1. Aurivillius-phase strontium bismuth tantalum oxide (Cmc2₁), Na_Bi defect: r2SCAN meta-GGA (remark: this charge state isn't settled) QTAIM charge of the Na atom with the defect in the +3 charge state 0.90 e, QTAIM charge of the Na atom with the defect in the +1 charge state 0.91 e, QTAIM charge of the Na atom with the defect in the -2 charge state 0.90 e
2. InAl₃As₄ (P4̄3m), Naᵢ defect, an ordered alloy: r2SCAN meta-GGA QTAIM charge of the Na atom with the defect in the +1 charge state 0.79 e